Q: What does LAK + Landauer transport give for Si at the Σ27 (115)[1-10] symmetric tilt grain boundary in fcc Cu (substituting for Cu, 3.01 solute atoms per nm²) (remark: the same calculation in r2SCAN missed its lab check on pure metals' clean boundaries; may depend on the cell's size; may not be converged; the boundary changed form in its last relaxation)?
A: The RA_doped − RA_clean is 0.166 fΩ m², the specific resistance is 0.291 fΩ m², the mean reflection coefficient for electrons is 24.7 % and the Landauer G/A is 0.8487 ×10¹⁵ S/m².

Q: What does r²SCAN + Landauer transport give for Sn solute at the Σ9 (114)[1-10] STGB in fcc Rh (on Rh sites, solute coverage 3.26 atoms/nm²) (remark: this method missed its lab check on pure metals' clean boundaries; may not be converged)?
A: The RA_doped − RA_clean is 0.177 fΩ m², the specific resistance is 0.587 fΩ m², the mean reflection coefficient for electrons is 58.2 % and the Landauer G/A is 0.9911 ×10¹⁵ S/m².

Q: What does LAK + Landauer transport give for substitutional W on the Ru site at the Σ7(321)[-111] symmetric tilt grain boundary in CsCl-type RuAl (GB solute coverage = 3.0 atoms nm⁻²) (remark: the same calculation in r2SCAN missed its lab check on pure metals' clean boundaries; the solute changed the boundary's structure; may not be converged)?
A: The RA_doped − RA_clean is 0.49 fΩ m², the specific resistance is 1.67 fΩ m², the mean reflection coefficient for electrons is 69.5 % and the Landauer G/A is 0.4154 ×10¹⁵ S/m².

Q: What does r²SCAN + Landauer transport give for the C54 TiSi2 (101) twin boundary with interstitial carbon (2.49 solutes/nm², a < b < c setting) (remark: this method missed its lab check on pure metals' clean boundaries; may not be converged)?
A: The RA_doped − RA_clean is 0.436 fΩ m², the specific resistance is 1.42 fΩ m², the mean reflection coefficient for electrons is 47.7 % and the Landauer G/A is 0.3364 ×10¹⁵ S/m².

Q: What does PBEsol + Landauer transport give for Sn at the Σ3(111)[1-10] coherent twin boundary in fcc Ir (on Ir sites, solute coverage 5.21 atoms/nm²) (remark: the same calculation in r2SCAN missed its lab check on pure metals' clean boundaries; may not be converged)?
A: The RA_doped − RA_clean is 0.43 fΩ m², the specific resistance is 0.526 fΩ m², the mean reflection coefficient for electrons is 50.2 % and the Landauer G/A is 0.9542 ×10¹⁵ S/m².

Q: What does r²SCAN + Landauer transport give for tantalum at the Σ17 (530) symmetric grain boundary with tilt axis [001] in body-centred cubic molybdenum (on Mo sites, solute coverage 1.15 atoms/nm²) (remark: this method missed its lab check on pure metals' clean boundaries; may not be converged)?
A: The RA_doped − RA_clean is 0.022 fΩ m², the specific resistance is 0.883 fΩ m², the mean reflection coefficient for electrons is 51.4 % and the Landauer G/A is 0.5820 ×10¹⁵ S/m².

Task: estimate the r²SCAN + Landauer transport result for the S-decorated (20-21)[1-210] symmetric tilt grain boundary in hcp Ru (on Ru sites, solute coverage 1.39 atoms/nm²) (remark: this method missed its lab check on pure metals' clean boundaries; may not be converged).
Answer: RA_doped − RA_clean 0.061 fΩ m², specific resistance 0.527 fΩ m², mean reflection coefficient for electrons 44.2 % and Landauer G/A 0.8385 ×10¹⁵ S/m²

Q: What does PBEsol with spin–orbit coupling + Landauer transport give for the bcc W Σ5 (310)[001] symmetrical tilt grain boundary containing S (interstitial solute, areal density 1.26 nm⁻²) (remark: the same calculation in r2SCAN missed its lab check on pure metals' clean boundaries; may not be converged)?
A: The RA_doped − RA_clean is 0.070 fΩ m², the specific resistance is 1.31 fΩ m², the mean reflection coefficient for electrons is 51.5 % and the Landauer G/A is 0.3915 ×10¹⁵ S/m².